{"compound": "YNi3P2", "space_group": "C2/m", "method": "DFT-r2SCAN", "V/N [Å³/atom]": 13.3}
{"compound": "MgMo2O5", "space_group": "Cmcm, No. 63", "method": "r2SCAN+U", "density [g/cm^3]": 4.89, "energy relative to the most stable decomposition products [meV atom⁻¹]": 95}
{"compound": "Ti2Sn3O10", "space_group": "Cmm2, No. 35", "method": "DFT-HSE06", "magnetization M [μB/atom]": 0.00}
{"compound": "Sr3Ga2O6", "space_group": "P21/c", "method": "DFT-r2SCAN", "G [GPa]": 35, "modulus of elasticity [GPa]": 90}
{"compound": "Ca2GeN2", "space_group": "P42/mbc, No. 135", "method": "DFT-r2SCAN", "density [g/cm^3]": 3.85, "energy relative to the most stable decomposition products [meV atom⁻¹]": -40, "cohesive energy per atom [eV atom⁻¹]": 4.49, "DOS at the Fermi level [per eV per atom]": 0.06}
{"compound": "ordered Ga0.5Al0.5Bi", "space_group": "I-42d, No. 122", "system": "(102) slab", "method": "r2SCAN+rVV10", "surface energy [J/m^2]": 0.55}
{"compound": "Ga5As3Te3", "space_group": "Pmm2, No. 25", "system": "(100) slab", "method": "DFT-r2SCAN", "surface energy [J/m^2]": 0.49}
{"compound": "KInBr3", "space_group": "P-3, No. 147", "method": "r2SCAN+rVV10", "density [g/cm^3]": 3.92, "energy relative to the most stable decomposition products [meV atom⁻¹]": -28, "cohesive energy per atom [eV atom⁻¹]": 2.97}
{"compound": "BaSi4O9", "space_group": "P321", "method": "DD-RSH-CAM with spin-orbit coupling", "calculated band gap [eV]": 8.71}
{"compound": "Sc3GaN", "space_group": "Pm-3m, No. 221", "system": "(210) slab", "method": "r2SCAN+rVV10", "work function Φ [eV]": 3.39}
{"compound": "PrIr2Si", "space_group": "I41/amd, No. 141", "method": "DFT-r2SCAN", "V/N [Å³/atom]": 18.7}
{"compound": "YZr3N4", "space_group": "Pm-3m, No. 221", "method": "DFT-r2SCAN", "bulk modulus [GPa]": 238}